Computed values

Task: estimate the BLYP result for Sr9PN5 in Cm (remark: doubtful: it includes the strain energy of another functional's geometry).
Answer: alloy formation enthalpy from the C2/m parent compounds Sr3N2 and Sr3P2 20.88 meV atom⁻¹

Q: What does r2SCAN meta-GGA give for Sr9P5N in Cm (remark: doubtful: the cell and its end members may not have kept one structure)?
A: The alloy formation enthalpy from the C2/m parent compounds Sr3N2 and Sr3P2 is 45.41 meV atom⁻¹.